{"formula": "Cd2ZnS3", "sg": "P3m1", "case": "at the lattice parameters of Cd2ZnSe3", "xc": "MACE-MPA-0 (machine-learned potential)", "bulk modulus B [GPa]": 26}
{"formula": "YInN2", "sg": "P4/mmm", "xc": "PET-MAD-S 1.6 (machine-learned potential)", "bulk modulus B [GPa]": 161}
{"formula": "CrZrCN", "sg": "P4/mmm", "xc": "PET-OMat-S (machine-learned potential)", "remark": "not the ground state", "bulk modulus B [GPa]": 212}
{"formula": "ordered In0.75Ga0.25Te0.25Se0.75", "sg": "P3m1", "xc": "PET-OMat-S+D3(BJ) (machine-learned potential)", "bulk modulus B [GPa]": 28}
{"formula": "rock-salt YP", "sg": "Fm-3m", "xc": "GGA-PBE", "bulk modulus B [GPa]": 86}
{"formula": "simple cubic Bi", "experiment": "Bi (trigonal, R-3m): bulk modulus 32.5 GPa (single crystal, 300 K, Reuss value from single-crystal elastic constants)", "xc": "GGA-PBEsol", "bulk modulus B [GPa]": 54}
{"formula": "CsCl-type InTe", "experiment": "bulk modulus 90.2 GPa (8-coordinate, high-pressure phase)", "xc": "PET-OMat-S (machine-learned potential)", "bulk modulus B [GPa]": 35}
{"formula": "LiPbH3", "sg": "Pm-3m", "case": "on the lattice of LiBaH3", "xc": "PET-MAD-S 1.6 (machine-learned potential)", "bulk modulus B [GPa]": 23}